[r2SCAN meta-GGA] monoclinic KScH2As2O8 (C2/c, monoclinic): avg. Bader vol. (K) = 20.4 Å^3, avg. Bader vol. (Sc) = 8.3 Å^3, avg. Bader vol. (H) = 1.6 Å^3, avg. Bader vol. (As) = 7.8 Å^3, avg. Bader vol. (O) = 17.1 Å^3
[r2SCAN meta-GGA] tetragonal Hf4CuAu (P4/mmm, tetragonal): avg. Bader vol. (Hf) = 17.6 Å^3, avg. Bader vol. (Cu) = 19.1 Å^3, avg. Bader vol. (Au) = 24.4 Å^3
[r2SCAN meta-GGA] monoclinic Li2RhCl6 (P2_1/c, monoclinic): avg. Bader vol. (Li) = 4.0 Å^3, avg. Bader vol. (Rh) = 12.6 Å^3, avg. Bader vol. (Cl) = 29.1 Å^3
[r2SCAN meta-GGA] orthorhombic CaLaPd2 (Pmc2_1, orthorhombic): avg. Bader vol. (Ca) = 14.5 Å^3, avg. Bader vol. (La) = 23.9 Å^3, avg. Bader vol. (Pd) = 29.6 Å^3